Simulation summary

compound  case  method  remark  Bader effective charge of iridium in the ground state [e]  q_Bader(Ir) with the core hole (hole charge included) [e]  spread of the Ir 4f7/2 initial-state shifts across like atoms (highest minus lowest) [eV]
Ir(111) (clean surface)  surface Ir atom (bonded to 9 Ir, and to O of the adsorbate; 0.1 Å above the adsorbate-free surface's top heavy atom; one of 6 alike) beside reacted O3 (split into O2 (on Ir) and O (on Ir)), adsorbed at a surface density of 0.98 × 10¹⁴ per cm²  r2SCAN on r2SCAN+rVV10 geometries  other products may be lower  0.19  0.03  0.24